DFT results

crystal & space group & method & inverse screening length μ [Å⁻¹] \\
\hline
Rb$_{2}$GeF$_{6}$ & Cc, #9 & a fit to the RPA's screening (on r2SCAN's bands) & 1.38 \\